DFT results

crystal  symmetry  system  method  remark  result
monoclinic ZrO₂  -  substitutional silicon impurity at the zirconium site complexed with a substitutional tantalum impurity at the zirconium site, spin-1/2 center with charge 0 and roughly C1 symmetry  DD-PBE0 on HSE06 geometries  this charge is never the stable one  net spin on all the O atoms 0.34 electrons; net spin on all the Si atoms 0.60 electrons; net spin on all the Ta atoms 0.01 electrons; net spin on all the Zr atoms 0.05 electrons
anatase TiO₂  I4₁/amd  substitutional yttrium impurity at the titanium site complexed with a substitutional yttrium impurity at the titanium site, spin-1/2 center with charge -1 and roughly C1 symmetry  r2SCAN on HSE06 geometries  -  net spin on all the O atoms 1.05 electrons; net spin on all the Ti atoms -0.05 electrons; net spin on all the Y atoms 0.00 electrons